First-principles data

| crystal | system | theory | remark | force constant k of the Sc–As stretch (4 nearest As atoms) [eV/Å²] |
|---|---|---|---|---|
| indium arsenide | Sc_{In}, electrically neutral | r²SCAN | the host's gap nearly or wholly closes in this functional | 5.4 |